Crystal & Symmetry & System & Functional & Remark & Result & experiment \\
\hline
Pt10PbSnSi2 & Pmmm & +1.8% shear strain between [100] and [010] & PBE & - & D(E) averaged from about 0.4 eV below to about 0.4 eV above EF 0.218 states/eV per atom & - \\
iron(II,III) oxide & F4̄3m & - & PBE & - & D(E) averaged from about 0.4 eV below to about 0.4 eV above EF 0.681 states/eV per atom; spin polarization near the Fermi level -50.59 %; maximum local spin moment 3.887 μB & Fe3O4 (Fd-3m): ordered moment = 4 μB (powder, for Fe, 298 K, A (tetrahedral) site, room temperature uncertain) \\
HfSn3Se8 & I-42m & - & PBE & - & D(E) averaged from about 0.4 eV below to about 0.4 eV above EF 0.277 states/eV per atom & - \\
δ-MoN & P63mc & -3% biaxial strain in the (0001) plane, other dimensions held & PBE & - & D(E) averaged from about 0.4 eV below to about 0.4 eV above EF 0.414 states/eV per atom & - \\
NbHfN₂ & Imma & - & SCAN & - & D(E) averaged from about 0.4 eV below to about 0.4 eV above EF 0.367 states/eV per atom & - \\
NbTi3O8 & C2/m & -2.4% biaxial strain in the (100) plane & GFN1-xTB (tight binding) & doubtful: the average over energy may be far from the value at the Fermi level itself, and can even change the other way & D(E) averaged from about 0.4 eV below to about 0.4 eV above EF 0.384 states/eV per atom & - \\
Fe5NiO8 & R-3m & +0.5% biaxial strain in the (0001) plane & LDA & not the ground state; doubtful: the cells may be in different spin or electronic states, so their differences needn't come from the stated change & D(E) averaged from about 0.4 eV below to about 0.4 eV above EF 1.193 states/eV per atom; spin polarization near the Fermi level -18.22 %; maximum local spin moment 3.681 μB & - \\
Cr5Te8 & P-3m1 & -2% biaxial strain in the (0001) plane & PBE & - & D(E) averaged from about 0.4 eV below to about 0.4 eV above EF 0.422 states/eV per atom; spin polarization near the Fermi level 68.02 %; maximum local spin moment 3.111 μB; strain energy per atom 5.098 meV/atom; mean biaxial stress (tension positive) -1.644 GPa & - \\
Cu₇Co₂Fe₃ & P4̄m2 & P = 8 GPa & RPBE & - & D(E) averaged from about 0.4 eV below to about 0.4 eV above EF 0.863 states/eV per atom; spin polarization near the Fermi level -62.49 %; maximum local spin moment 2.606 μB & - \\
LuCeB₆C₆ & R3m & - & PBE+D3 & doubtful & D(E) averaged from about 0.4 eV below to about 0.4 eV above EF 0.391 states/eV per atom & - \\
Sb₄Ga₂PNAs₄ & C222 & - & PBE & - & D(E) averaged from about 0.4 eV below to about 0.4 eV above EF 0.443 states/eV per atom & - \\
Sn₃TiSe₈ & C2/m & +2% biaxial strain parallel to (100), zero out-of-plane strain & LDA & - & D(E) averaged from about 0.4 eV below to about 0.4 eV above EF 0.271 states/eV per atom & - \\
barium iron tantalate & P4/mmm & AFM, alternating (001) planes & PBE & - & D(E) averaged from about 0.4 eV below to about 0.4 eV above EF 0.185 states/eV per atom; maximum local spin moment 3.586 μB; relative energy vs. the run started from ferromagnetic order -10.15 meV per Fe atom & - \\
nickel cobalt sulfide & Fd3̄m & - & LDA & - & D(E) averaged from about 0.4 eV below to about 0.4 eV above EF 0.497 states/eV per atom & - \\
VAlAs₂I₂ & Amm2 & +1.5% strain applied along the [100] axis & PBE+D3(BJ) & - & D(E) averaged from about 0.4 eV below to about 0.4 eV above EF 0.502 states/eV per atom; maximum local spin moment 2.335 μB; strain energy per atom 0.732 meV/atom; stress along the uniaxial loading direction (positive for tension) 0.646 GPa & - \\
NiFeO₂ & C2/m & -1% strain applied along the [010] axis & PBEsol & doubtful: the average over energy may be far from the value at the Fermi level itself, and can even change the other way & D(E) averaged from about 0.4 eV below to about 0.4 eV above EF 0.716 states/eV per atom & - \\